First-principles data

With the study of adsorption in HSE06 (starting from r2SCAN's structures), we obtain for the (110) surface of Hg2SnSiP4 (space group I-4) a CO adsorption energy (HSE06) of -0.77 eV. With the study of adsorption in HSE06 (starting from r2SCAN's structures), we obtain for the (0001) facet of InGaSeS (space group P-3m1) a CO adsorption energy (HSE06) of -0.01 eV. With the study of adsorption in HSE06 (starting from r2SCAN's structures), we obtain for the (0001) facet of Sc4Zr3O12 (space group R-3) a CO adsorption energy (HSE06) of -0.23 eV, a H2O adsorption energy (HSE06) of -0.62 eV and an E_ads(CO) − E_ads(H2O) (HSE06) of 0.39 eV. Calculations on the (001) surface of Cs5P2I (space group I4/mcm) with the study of adsorption in HSE06 (starting from r2SCAN+rVV10's structures) yield a CO adsorption energy (HSE06) of -0.12 eV. Calculations on the (111) surface of Sc3RhO6 (space group Ia-3) with the study of adsorption in HSE06 (starting from r2SCAN's structures) yield a CO adsorption energy (HSE06) of -1.69 eV, a H2O adsorption energy (HSE06) of -1.20 eV and an E_ads(CO) − E_ads(H2O) (HSE06) of -0.49 eV. Calculations on the (110) facet of chalcopyrite ZnSiAs2 with the study of adsorption in HSE06 (starting from r2SCAN's structures) yield a CO adsorption energy (HSE06) of -0.36 eV. With the study of adsorption in HSE06 (starting from r2SCAN's structures), we obtain for the (110) surface of TiSnO4 (space group P-421m) (slab: large) a CO adsorption energy (HSE06) of -0.44 eV. With the study of adsorption in HSE06 (starting from r2SCAN's structures), we obtain for the (0001) surface of Ge2Sb2S5 (space group P-3m1) a CO adsorption energy (HSE06) of -0.01 eV. With the study of adsorption in HSE06 (starting from r2SCAN+rVV10's structures), we obtain for the (102) surface of Ga4GeSb2Se (space group I-42m) a CO adsorption energy (HSE06) of -0.24 eV. Calculations on the (110) surface of chalcopyrite CdSnP2 (space group I-42d) (slab: large) with the study of adsorption in HSE06 (starting from r2SCAN's structures) yield a CO adsorption energy (HSE06) of -0.56 eV. With the study of adsorption in HSE06 (starting from r2SCAN+rVV10's structures), we obtain for the (111) surface of Cs2ZrCl6 (space group Fm-3m) a CO adsorption energy (HSE06) of -0.07 eV. Calculations on the (0001) facet of CN (space group R-3m) (slab: large) with the study of adsorption in HSE06 (starting from r2SCAN+rVV10's structures) yield a CO adsorption energy (HSE06) of 0.00 eV. Calculations on the (010) surface of MnWO4 (space group P2/c) with the study of adsorption in HSE06 (starting from r2SCAN's structures) yield a CO adsorption energy (HSE06) of -0.24 eV, a H2O adsorption energy (HSE06) of -0.66 eV and an E_ads(CO) − E_ads(H2O) (HSE06) of 0.42 eV. With the study of adsorption in HSE06 (starting from r2SCAN+rVV10's structures), we obtain for the (001) facet of Ba3In2O5F2 (space group I4/mmm) a CO adsorption energy (HSE06) of -0.06 eV. Calculations on the (010) surface of BiVO4 (space group Pbcn) with the study of adsorption in HSE06 (starting from r2SCAN's structures) yield a CO adsorption energy (HSE06) of -0.11 eV. Calculations on the (110) surface of MgGeP2 (space group I-42d) with the study of adsorption in HSE06 (starting from r2SCAN's structures) yield a CO adsorption energy (HSE06) of -0.44 eV.